First-principles data

monoclinic NdSiS3 in P21/c
functional: HSE06
V/N: 22.5 A^3/atom